Computed values

MACE-MPA-0+D3(BJ) (machine-learned potential) gives TlPbI3 (Pm-3m) an energy of formation of -0.8 eV/atom.